Formula & Case & Method & Remark & Result \\
\hline
methyl-terminated amorphous SiO2 with residual OH (2.8 Si-CH3 and 1.4 OH per nm²), a model of SiOCH & reaction O-H* + SiMe2(nBu)(NMe2) → O-SiMe2(nBu)* + HNMe2 (SiMe2(nBu)(NMe2) = butyl(dimethylamino)dimethylsilane), slab cell with a surface area of 1.45 nm² & HSE06-D3(BJ)//r2SCAN+rVV10 & not checked against measurements; one patch of a glass that a learned potential made; the slab may have a lower form & reaction energy (from the separated reactants to the adsorbed products) -1.71 eV; reaction energy (from the separated reactants to the separated products) -1.41 eV; desorption energy of the gaseous product 0.30 eV \\
clean tungsten (110) surface & reaction Hf(OiPr)4 → C12H27HfO4* + H* (by C-H scission; Hf(OiPr)4 = tetraisopropoxohafnium), slab cell with a surface area of 1.48 nm² & RPBE//r2SCAN+rVV10 & not checked against measurements & reaction energy (from the separated reactants to the adsorbed products) -0.24 eV \\